Compound & System & Functional & Remark & E$_{mean}$ over all locally relaxed O sites − E$_{min}$ (lowest found), charge state +2 [eV] & Standard deviation of the site-resolved energy over all O sites for q = +2, each only locally relaxed [eV] \\
\hline
V_O in low-density a-InGaZnO$_4$ (5.53 g/cm³) & 168-atom sample no. 3 & DFT (r2SCAN) & a learned potential made the glass; not checked against measurements & 1.70 & 0.70 \\